compound & space group & functional & result \\
\hline
Ba2Pt4ZnGe3 & P-4m2 & r2SCAN & real part of the dielectric constant at a wavelength of 633 nm -2.9; absorptive part ε$_2$ of the complex permittivity for 633 nm light 13 \\
AgAu$_6$Ba$_2$Cu & C2/m, #12 & r2SCAN & size of the Cu NMR quadrupolar coupling C$_Q$ 22.1 MHz; highest-frequency Cu NQR line 12.0 MHz; V$_{zz}$(Ag) -13.7 ×10²¹ V/m²; EFG asymmetry parameter η at the Ag site 0.37 \\
Ti4GaAsN2 & P-6m2 & r2SCAN & ρ × λ (worst axis) 27.6 ×10⁻¹⁶ Ω m² \\
Pd$_2$SiY & Pnma, #62 & r2SCAN & cell volume per atom 17.5 Å³ per atom \\